Simulation summary

BN in F-43m, substitutional Cr impurity at the B site, defect charge +1, spin moment 2 μB, concentration 1·10²⁰ cm⁻³, neglecting scattering by free electrons and holes by r²SCAN + T-matrix and Boltzmann transport (remark: this method missed its lab check on dopants that give free carriers; leaves out scattering by the defect's spin or reorientation) => mean phonon-defect scattering rate τ⁻¹ at 3 THz from the mass perturbation VM alone 0.28 ns⁻¹, mean phonon-defect scattering rate τ⁻¹ at 4 THz from the mass perturbation VM alone 1.0 ns⁻¹, mean phonon-defect scattering rate τ⁻¹ at 6 THz from the mass perturbation VM alone 9.1 ns⁻¹, mean phonon-defect scattering rate τ⁻¹ at 8 THz from the mass perturbation VM alone 78 ns⁻¹, mean phonon-defect scattering rate τ⁻¹ at 12 THz from the mass perturbation VM alone 180 ns⁻¹, mean phonon-defect scattering rate τ⁻¹ at 16 THz from the mass perturbation VM alone 71 ns⁻¹
AlAs, substitutional Si impurity at the As site, q = -1, defect density 1×10²⁰ cm⁻³, without phonon-carrier scattering by r²SCAN + T-matrix and Boltzmann transport (remark: this method missed its lab check on dopants that give free carriers) => mean phonon-defect scattering rate τ⁻¹ at 0.5 THz from the mass perturbation VM alone 0.0060 ns⁻¹, mean phonon-defect scattering rate τ⁻¹ at 1 THz from the mass perturbation VM alone 0.099 ns⁻¹, mean phonon-defect scattering rate τ⁻¹ at 1.5 THz from the mass perturbation VM alone 0.54 ns⁻¹, mean phonon-defect scattering rate τ⁻¹ at 2 THz from the mass perturbation VM alone 1.9 ns⁻¹, mean phonon-defect scattering rate τ⁻¹ at 3 THz from the mass perturbation VM alone 15 ns⁻¹, mean phonon-defect scattering rate τ⁻¹ at 4 THz from the mass perturbation VM alone 44 ns⁻¹
3C-SiC in F-43m, W on Si's site, charge +2, no free-carrier scattering, 1e20 defects/cm³ by PBEsol (partly with r²SCAN force constants) + T-matrix and Boltzmann transport (remark: the same calculation in r2SCAN missed its lab check on dopants that give free carriers; from a small supercell, whose images affect the defect strongly) => mean phonon-defect scattering rate τ⁻¹ at 2 THz from the mass perturbation VM alone 3.9 ns⁻¹, mean phonon-defect scattering rate τ⁻¹ at 3 THz from the mass perturbation VM alone 55 ns⁻¹, mean phonon-defect scattering rate τ⁻¹ at 4 THz from the mass perturbation VM alone 720 ns⁻¹, mean phonon-defect scattering rate τ⁻¹ at 6 THz from the mass perturbation VM alone 120 ns⁻¹, mean phonon-defect scattering rate τ⁻¹ at 8 THz from the mass perturbation VM alone 65 ns⁻¹, mean phonon-defect scattering rate τ⁻¹ at 12 THz from the mass perturbation VM alone 68 ns⁻¹
zinc-blende GaAs in F-43m, W on Ga's site, charge +1, 2 unpaired electrons, no free-carrier scattering, 1e20 defects/cm³ by r²SCAN + T-matrix and Boltzmann transport (remark: this method missed its lab check on dopants that give free carriers; leaves out scattering by the defect's spin or reorientation) => mean phonon-defect scattering rate τ⁻¹ at 0.5 THz from the mass perturbation VM alone 0.032 ns⁻¹, mean phonon-defect scattering rate τ⁻¹ at 1 THz from the mass perturbation VM alone 0.85 ns⁻¹, mean phonon-defect scattering rate τ⁻¹ at 1.5 THz from the mass perturbation VM alone 16 ns⁻¹, mean phonon-defect scattering rate τ⁻¹ at 2 THz from the mass perturbation VM alone 61 ns⁻¹, mean phonon-defect scattering rate τ⁻¹ at 3 THz from the mass perturbation VM alone 23 ns⁻¹, mean phonon-defect scattering rate τ⁻¹ at 4 THz from the mass perturbation VM alone 7.9 ns⁻¹
zinc-blende AlP in F-43m, Be on Al's site, charge -1, no free-carrier scattering, 1e20 defects/cm³ by r²SCAN + T-matrix and Boltzmann transport (remark: this method missed its lab check on dopants that give free carriers) => mean phonon-defect scattering rate τ⁻¹ at 1 THz from the mass perturbation VM alone 0.014 ns⁻¹, mean phonon-defect scattering rate τ⁻¹ at 1.5 THz from the mass perturbation VM alone 0.076 ns⁻¹, mean phonon-defect scattering rate τ⁻¹ at 2 THz from the mass perturbation VM alone 0.26 ns⁻¹, mean phonon-defect scattering rate τ⁻¹ at 3 THz from the mass perturbation VM alone 1.7 ns⁻¹, mean phonon-defect scattering rate τ⁻¹ at 4 THz from the mass perturbation VM alone 8.7 ns⁻¹, mean phonon-defect scattering rate τ⁻¹ at 6 THz from the mass perturbation VM alone 41 ns⁻¹
cubic BAs, substitutional Se impurity at the As site, q = +1, defect density 1×10²⁰ cm⁻³, without phonon-carrier scattering by HSE06 (partly with r²SCAN force constants) + T-matrix and Boltzmann transport (remark: the same calculation in r2SCAN missed its lab check on dopants that give free carriers) => mean phonon-defect scattering rate τ⁻¹ at 1.5 THz from the mass perturbation VM alone 0.00066 ns⁻¹, mean phonon-defect scattering rate τ⁻¹ at 2 THz from the mass perturbation VM alone 0.0022 ns⁻¹, mean phonon-defect scattering rate τ⁻¹ at 3 THz from the mass perturbation VM alone 0.015 ns⁻¹, mean phonon-defect scattering rate τ⁻¹ at 4 THz from the mass perturbation VM alone 0.088 ns⁻¹, mean phonon-defect scattering rate τ⁻¹ at 6 THz from the mass perturbation VM alone 0.59 ns⁻¹, mean phonon-defect scattering rate τ⁻¹ at 8 THz from the mass perturbation VM alone 0.67 ns⁻¹
beta-Si3N4, substitutional As impurity at the Si site, q = -1, As relaxed into a vacancy–As_i-like complex, phonon–electron scattering omitted, n_def = 1 × 10^20 cm^-3 by HSE06 (partly with r²SCAN force constants) + T-matrix and Boltzmann transport (remark: the same calculation in r2SCAN missed its lab check on dopants that give free carriers; this method makes the pure crystal's conductivity far too high) => mean phonon-defect scattering rate τ⁻¹ at 2 THz from the mass perturbation VM alone 0.41 ns⁻¹, mean phonon-defect scattering rate τ⁻¹ at 3 THz from the mass perturbation VM alone 3.3 ns⁻¹, mean phonon-defect scattering rate τ⁻¹ at 4 THz from the mass perturbation VM alone 10 ns⁻¹, mean phonon-defect scattering rate τ⁻¹ at 6 THz from the mass perturbation VM alone 94 ns⁻¹, mean phonon-defect scattering rate τ⁻¹ at 8 THz from the mass perturbation VM alone 78 ns⁻¹, mean phonon-defect scattering rate τ⁻¹ at 12 THz from the mass perturbation VM alone 52 ns⁻¹
MgO, substitutional Gd impurity at the Mg site, q = +1, defect density 1×10²⁰ cm⁻³, without phonon-carrier scattering by r²SCAN + T-matrix and Boltzmann transport (remark: this method missed its lab check on dopants that give free carriers) => mean phonon-defect scattering rate τ⁻¹ at 2 THz from the mass perturbation VM alone 5.5 ns⁻¹, mean phonon-defect scattering rate τ⁻¹ at 3 THz from the mass perturbation VM alone 140 ns⁻¹, mean phonon-defect scattering rate τ⁻¹ at 4 THz from the mass perturbation VM alone 360 ns⁻¹, mean phonon-defect scattering rate τ⁻¹ at 6 THz from the mass perturbation VM alone 53 ns⁻¹, mean phonon-defect scattering rate τ⁻¹ at 8 THz from the mass perturbation VM alone 28 ns⁻¹, mean phonon-defect scattering rate τ⁻¹ at 12 THz from the mass perturbation VM alone 21 ns⁻¹
GaN, substitutional Mo impurity at the Ga site, defect charge +1, spin moment 2 μB, concentration 1·10²⁰ cm⁻³, neglecting scattering by free electrons and holes by HSE06 (partly with r²SCAN force constants) + T-matrix and Boltzmann transport (remark: the same calculation in r2SCAN missed its lab check on dopants that give free carriers; leaves out scattering by the defect's spin or reorientation; from a small supercell, whose images affect the defect strongly) => mean phonon-defect scattering rate τ⁻¹ at 1 THz from the mass perturbation VM alone 0.0064 ns⁻¹, mean phonon-defect scattering rate τ⁻¹ at 1.5 THz from the mass perturbation VM alone 0.035 ns⁻¹, mean phonon-defect scattering rate τ⁻¹ at 2 THz from the mass perturbation VM alone 0.12 ns⁻¹, mean phonon-defect scattering rate τ⁻¹ at 3 THz from the mass perturbation VM alone 0.94 ns⁻¹, mean phonon-defect scattering rate τ⁻¹ at 4 THz from the mass perturbation VM alone 7.3 ns⁻¹, mean phonon-defect scattering rate τ⁻¹ at 6 THz from the mass perturbation VM alone 11 ns⁻¹
ZnO, substitutional C impurity at the Zn site, off-centre C configuration, q = +2, n_def = 1 × 10^20 cm^-3, phonon–electron scattering omitted by HSE06 (partly with r²SCAN force constants) + T-matrix and Boltzmann transport (remark: the same calculation in r2SCAN missed its lab check on dopants that give free carriers; rough, as an atom is too loosely held to be harmonic) => mean phonon-defect scattering rate τ⁻¹ at 1.5 THz from the mass perturbation VM alone 0.45 ns⁻¹, mean phonon-defect scattering rate τ⁻¹ at 2 THz from the mass perturbation VM alone 1.3 ns⁻¹, mean phonon-defect scattering rate τ⁻¹ at 3 THz from the mass perturbation VM alone 8.2 ns⁻¹, mean phonon-defect scattering rate τ⁻¹ at 4 THz from the mass perturbation VM alone 27 ns⁻¹
cubic diamond (C), Zn substitutional, defect charge +1, spin moment 3 μB, concentration 1·10²⁰ cm⁻³, neglecting scattering by free electrons and holes by HSE06 (partly with r²SCAN force constants) + T-matrix and Boltzmann transport (remark: the same calculation in r2SCAN missed its lab check on dopants that give free carriers; leaves out scattering by the defect's spin or reorientation; from a small supercell, whose images affect the defect strongly) => mean phonon-defect scattering rate τ⁻¹ at 4 THz from the mass perturbation VM alone 1.0 ns⁻¹, mean phonon-defect scattering rate τ⁻¹ at 6 THz from the mass perturbation VM alone 8.4 ns⁻¹, mean phonon-defect scattering rate τ⁻¹ at 8 THz from the mass perturbation VM alone 62 ns⁻¹, mean phonon-defect scattering rate τ⁻¹ at 12 THz from the mass perturbation VM alone 320 ns⁻¹, mean phonon-defect scattering rate τ⁻¹ at 16 THz from the mass perturbation VM alone 83 ns⁻¹, mean phonon-defect scattering rate τ⁻¹ at 24 THz from the mass perturbation VM alone 74 ns⁻¹
ZnInGaO4 in R3m, substitutional La impurity at the In site, ordered structure, neutral charge state, defect concentration 1×10²⁰ cm⁻³ by PBEsol (partly with r²SCAN force constants) + T-matrix and Boltzmann transport (remark: the same calculation in r2SCAN missed its lab check; the real, disordered material conducts heat much less well) => mean phonon-defect scattering rate τ⁻¹ at 0.5 THz from the mass perturbation VM alone 0.00074 ns⁻¹, mean phonon-defect scattering rate τ⁻¹ at 1 THz from the mass perturbation VM alone 0.012 ns⁻¹, mean phonon-defect scattering rate τ⁻¹ at 1.5 THz from the mass perturbation VM alone 0.080 ns⁻¹, mean phonon-defect scattering rate τ⁻¹ at 2 THz from the mass perturbation VM alone 0.37 ns⁻¹, mean phonon-defect scattering rate τ⁻¹ at 3 THz from the mass perturbation VM alone 3.1 ns⁻¹, mean phonon-defect scattering rate τ⁻¹ at 4 THz from the mass perturbation VM alone 5.1 ns⁻¹
rutile GeO2 in P42/mnm, N on O's site, charge -1, no free-carrier scattering, 1e20 defects/cm³ by r²SCAN + T-matrix and Boltzmann transport (remark: this method missed its lab check on dopants that give free carriers) => mean phonon-defect scattering rate τ⁻¹ at 1.5 THz from the mass perturbation VM alone 0.00011 ns⁻¹, mean phonon-defect scattering rate τ⁻¹ at 2 THz from the mass perturbation VM alone 0.00034 ns⁻¹, mean phonon-defect scattering rate τ⁻¹ at 3 THz from the mass perturbation VM alone 0.0016 ns⁻¹, mean phonon-defect scattering rate τ⁻¹ at 4 THz from the mass perturbation VM alone 0.0044 ns⁻¹, mean phonon-defect scattering rate τ⁻¹ at 6 THz from the mass perturbation VM alone 0.034 ns⁻¹, mean phonon-defect scattering rate τ⁻¹ at 8 THz from the mass perturbation VM alone 0.23 ns⁻¹
zinc-blende InP in F-43m, Gd on In's site, neutral, 1e20 defects/cm³ by r²SCAN + T-matrix and Boltzmann transport (remark: this method missed its lab check) => mean phonon-defect scattering rate τ⁻¹ at 0.5 THz from the mass perturbation VM alone 0.0075 ns⁻¹, mean phonon-defect scattering rate τ⁻¹ at 1 THz from the mass perturbation VM alone 0.20 ns⁻¹, mean phonon-defect scattering rate τ⁻¹ at 1.5 THz from the mass perturbation VM alone 3.7 ns⁻¹, mean phonon-defect scattering rate τ⁻¹ at 2 THz from the mass perturbation VM alone 12 ns⁻¹, mean phonon-defect scattering rate τ⁻¹ at 3 THz from the mass perturbation VM alone 6.8 ns⁻¹
Si, N substitutional, q = +1, defect density 1×10²⁰ cm⁻³, without phonon-carrier scattering by PBEsol (partly with r²SCAN force constants) + T-matrix and Boltzmann transport (remark: the same calculation in r2SCAN missed its lab check on dopants that give free carriers) => mean phonon-defect scattering rate τ⁻¹ at 1 THz from the mass perturbation VM alone 0.0080 ns⁻¹, mean phonon-defect scattering rate τ⁻¹ at 1.5 THz from the mass perturbation VM alone 0.042 ns⁻¹, mean phonon-defect scattering rate τ⁻¹ at 2 THz from the mass perturbation VM alone 0.14 ns⁻¹, mean phonon-defect scattering rate τ⁻¹ at 3 THz from the mass perturbation VM alone 1.4 ns⁻¹, mean phonon-defect scattering rate τ⁻¹ at 4 THz from the mass perturbation VM alone 7.8 ns⁻¹, mean phonon-defect scattering rate τ⁻¹ at 6 THz from the mass perturbation VM alone 22 ns⁻¹
Ge, N substitutional, q = -1, defect density 1×10²⁰ cm⁻³, without phonon-carrier scattering by r²SCAN + T-matrix and Boltzmann transport (remark: this method missed its lab check on dopants that give free carriers; sensitive to a small gap between the defect's levels) => mean phonon-defect scattering rate τ⁻¹ at 0.5 THz from the mass perturbation VM alone 0.0069 ns⁻¹, mean phonon-defect scattering rate τ⁻¹ at 1 THz from the mass perturbation VM alone 0.11 ns⁻¹, mean phonon-defect scattering rate τ⁻¹ at 1.5 THz from the mass perturbation VM alone 0.64 ns⁻¹, mean phonon-defect scattering rate τ⁻¹ at 2 THz from the mass perturbation VM alone 3.8 ns⁻¹, mean phonon-defect scattering rate τ⁻¹ at 3 THz from the mass perturbation VM alone 25 ns⁻¹, mean phonon-defect scattering rate τ⁻¹ at 4 THz from the mass perturbation VM alone 35 ns⁻¹
GaP, substitutional As impurity at the Ga site, q = +2, defect density 1×10²⁰ cm⁻³, without phonon-carrier scattering by PBEsol (partly with r²SCAN force constants) + T-matrix and Boltzmann transport (remark: the same calculation in r2SCAN missed its lab check on dopants that give free carriers) => mean phonon-defect scattering rate τ⁻¹ at 0.5 THz from the mass perturbation VM alone 6.2e-05 ns⁻¹, mean phonon-defect scattering rate τ⁻¹ at 1 THz from the mass perturbation VM alone 0.0012 ns⁻¹, mean phonon-defect scattering rate τ⁻¹ at 1.5 THz from the mass perturbation VM alone 0.0082 ns⁻¹, mean phonon-defect scattering rate τ⁻¹ at 2 THz from the mass perturbation VM alone 0.049 ns⁻¹, mean phonon-defect scattering rate τ⁻¹ at 3 THz from the mass perturbation VM alone 0.65 ns⁻¹
wurtzite AlN in P63mc, Ag on Al's site, charge -2, no free-carrier scattering, 1e20 defects/cm³ by HSE06 (partly with r²SCAN force constants) + T-matrix and Boltzmann transport (remark: the same calculation in r2SCAN missed its lab check on dopants that give free carriers; from a small supercell, whose images affect the defect strongly) => mean phonon-defect scattering rate τ⁻¹ at 2 THz from the mass perturbation VM alone 1.4 ns⁻¹, mean phonon-defect scattering rate τ⁻¹ at 3 THz from the mass perturbation VM alone 12 ns⁻¹, mean phonon-defect scattering rate τ⁻¹ at 4 THz from the mass perturbation VM alone 94 ns⁻¹, mean phonon-defect scattering rate τ⁻¹ at 6 THz from the mass perturbation VM alone 160 ns⁻¹, mean phonon-defect scattering rate τ⁻¹ at 8 THz from the mass perturbation VM alone 60 ns⁻¹, mean phonon-defect scattering rate τ⁻¹ at 12 THz from the mass perturbation VM alone 67 ns⁻¹
rutile SnO2 in P42/mnm, substitutional Ti impurity at the Sn site, defect conc. 1E20/cm³, charge 0 by HSE06 (partly with r²SCAN force constants) + T-matrix and Boltzmann transport (remark: the same calculation in r2SCAN missed its lab check) => mean phonon-defect scattering rate τ⁻¹ at 1.5 THz from the mass perturbation VM alone 0.26 ns⁻¹, mean phonon-defect scattering rate τ⁻¹ at 2 THz from the mass perturbation VM alone 0.87 ns⁻¹, mean phonon-defect scattering rate τ⁻¹ at 3 THz from the mass perturbation VM alone 5.2 ns⁻¹, mean phonon-defect scattering rate τ⁻¹ at 4 THz from the mass perturbation VM alone 23 ns⁻¹, mean phonon-defect scattering rate τ⁻¹ at 6 THz from the mass perturbation VM alone 48 ns⁻¹, mean phonon-defect scattering rate τ⁻¹ at 8 THz from the mass perturbation VM alone 33 ns⁻¹
InAs, substitutional Hf impurity at the In site, q = +1, defect density 1×10²⁰ cm⁻³, without phonon-carrier scattering by HSE06 (partly with r²SCAN force constants) + T-matrix and Boltzmann transport (remark: the same calculation in r2SCAN missed its lab check on dopants that give free carriers) => mean phonon-defect scattering rate τ⁻¹ at 0.5 THz from the mass perturbation VM alone 0.019 ns⁻¹, mean phonon-defect scattering rate τ⁻¹ at 1 THz from the mass perturbation VM alone 0.69 ns⁻¹, mean phonon-defect scattering rate τ⁻¹ at 1.5 THz from the mass perturbation VM alone 16 ns⁻¹, mean phonon-defect scattering rate τ⁻¹ at 2 THz from the mass perturbation VM alone 7.8 ns⁻¹
β-Ga2O3, substitutional W impurity at the Ga site, octahedral Ga position, defect charge +3, N_defect = 1 x 10^20 cm^-3, carrier scattering of phonons omitted by r²SCAN + T-matrix and Boltzmann transport (remark: this method missed its lab check on dopants that give free carriers; the change in the bonds probably reaches beyond the atoms calculated) => mean phonon-defect scattering rate τ⁻¹ at 1.5 THz from the mass perturbation VM alone 1.7 ns⁻¹, mean phonon-defect scattering rate τ⁻¹ at 2 THz from the mass perturbation VM alone 9.6 ns⁻¹, mean phonon-defect scattering rate τ⁻¹ at 3 THz from the mass perturbation VM alone 82 ns⁻¹, mean phonon-defect scattering rate τ⁻¹ at 4 THz from the mass perturbation VM alone 53 ns⁻¹, mean phonon-defect scattering rate τ⁻¹ at 6 THz from the mass perturbation VM alone 26 ns⁻¹
AlSb, substitutional Sn impurity at the Al site, q = +1, defect density 1×10²⁰ cm⁻³, without phonon-carrier scattering by PBEsol (partly with r²SCAN force constants) + T-matrix and Boltzmann transport (remark: the same calculation in r2SCAN missed its lab check on dopants that give free carriers) => mean phonon-defect scattering rate τ⁻¹ at 0.5 THz from the mass perturbation VM alone 0.053 ns⁻¹, mean phonon-defect scattering rate τ⁻¹ at 1 THz from the mass perturbation VM alone 1.7 ns⁻¹, mean phonon-defect scattering rate τ⁻¹ at 1.5 THz from the mass perturbation VM alone 35 ns⁻¹, mean phonon-defect scattering rate τ⁻¹ at 2 THz from the mass perturbation VM alone 19 ns⁻¹, mean phonon-defect scattering rate τ⁻¹ at 3 THz from the mass perturbation VM alone 5.1 ns⁻¹
alpha-Al2O3 in R-3c, substitutional N impurity at the O site, q = -1, defect density 1×10²⁰ cm⁻³, without phonon-carrier scattering by PBEsol (partly with r²SCAN force constants) + T-matrix and Boltzmann transport (remark: the same calculation in r2SCAN missed its lab check on dopants that give free carriers) => mean phonon-defect scattering rate τ⁻¹ at 2 THz from the mass perturbation VM alone 0.00042 ns⁻¹, mean phonon-defect scattering rate τ⁻¹ at 3 THz from the mass perturbation VM alone 0.0021 ns⁻¹, mean phonon-defect scattering rate τ⁻¹ at 4 THz from the mass perturbation VM alone 0.0067 ns⁻¹, mean phonon-defect scattering rate τ⁻¹ at 6 THz from the mass perturbation VM alone 0.037 ns⁻¹, mean phonon-defect scattering rate τ⁻¹ at 8 THz from the mass perturbation VM alone 0.083 ns⁻¹, mean phonon-defect scattering rate τ⁻¹ at 12 THz from the mass perturbation VM alone 2.4 ns⁻¹
monoclinic HfO2, substitutional La impurity at the Hf site, q = -1, defect density 1×10²⁰ cm⁻³, without phonon-carrier scattering by PBEsol (partly with r²SCAN force constants) + T-matrix and Boltzmann transport (remark: the same calculation in r2SCAN missed its lab check on dopants that give free carriers; the host's anharmonic force constants fit less well than usual) => mean phonon-defect scattering rate τ⁻¹ at 1.5 THz from the mass perturbation VM alone 0.064 ns⁻¹, mean phonon-defect scattering rate τ⁻¹ at 2 THz from the mass perturbation VM alone 0.23 ns⁻¹, mean phonon-defect scattering rate τ⁻¹ at 3 THz from the mass perturbation VM alone 1.8 ns⁻¹, mean phonon-defect scattering rate τ⁻¹ at 4 THz from the mass perturbation VM alone 7.2 ns⁻¹, mean phonon-defect scattering rate τ⁻¹ at 6 THz from the mass perturbation VM alone 12 ns⁻¹, mean phonon-defect scattering rate τ⁻¹ at 8 THz from the mass perturbation VM alone 7.6 ns⁻¹